- O6ScV2 (space group Pc, monoclinic): r2SCAN+U bulk modulus B0 132 GPa
- Mg4S6Si (space group Cc, monoclinic): DFT (r2SCAN) net spin moment 0.0 μB per atom